Simulation summary

transition-state theory on r2SCAN+rVV10 predicts that the reaction Ru(tmm)(CO)3 → Ru(tmm)(CO)2* + CO* (Ru(tmm)(CO)3 = tricarbonyl(trimethylenemethane)ruthenium) at a full inhibitor layer of butylphosphonic acid (bound by BuPO3H2 → PC4H10O3* + ½ H2; 5.6 per nm²), less one molecule per cell, on clean TiN(100) (1.78 nm² cell, gas at 10 Pa) (remark: not checked against measurements; from a constrained structure, not a true saddle; the final products' energy is unknown; with estimated vibrations) has a log10 of the net rate per site in s⁻¹ at 150 °C, for this reaction in the absence of competing ones of -42.2, a log10 of the net rate per site in s⁻¹ at 250 °C, for this reaction in the absence of competing ones of -34.6 and a log10 of the net rate per site in s⁻¹ at 350 °C, for this reaction in the absence of competing ones of -29.4.